- OH-terminated α-Al$_{2}$O$_{3}$(0001) with terminal and bridging OH densities of 5.1 and 5.1 nm⁻², respectively, C atom (bonded to H and 2 C) of intact adsorbed acetylacetone (enol), surface concentration Γ = 0.73 nm⁻²: r2SCAN+rVV10 (remark: a bond of the surface opens) bond length d(C-H) 1.08 angstrom, minimum C–C bond length 1.38 angstrom, longest C–C bond length 1.41 angstrom, vertical position with respect to the top non-H surface atom prior to adsorption 1.9 angstrom
- clean Cu(111) surface, C atom (bonded to 2 H and C, and to 3 Cu of the surface) of intact adsorbed C2H5, surface concentration Γ = 1.14 nm⁻²: r2SCAN+rVV10 bond length d(C-H) 1.11 angstrom, internuclear distance of the carbon-carbon bond 1.54 angstrom, distance from C to the nearest surface Cu atom 2.19 angstrom, largest C(adsorbate)–Cu(surface) bond distance 2.29 angstrom, vertical position with respect to the top non-H surface atom prior to adsorption 1.8 angstrom